DFT results

Crystal  System  Method  Remark  Quadrupole coupling C_Q of ⁷¹Ga [MHz]  Field-gradient asymmetry η
low-density amorphous InGaZnO4 (4.75 g/cm³)  Ga atom (bonded to 4 O at 1.80 to 1.94 Å), defect-free, quenched sample 3  r2SCAN  such values missed their lab check; a learned potential made the glass  26.4  0.22